First-principles data

interstitial H at the Σ3 (112)[1-10] symmetric tilt grain boundary in CsCl-type RuAl, one solute atom per 0.87 nm²
functional: PBEsol
remark: not checked against measurements
ground-state-site segregation energy from an interstitial site in bulk RuAl (negative if energetically favourable): -0.35 eV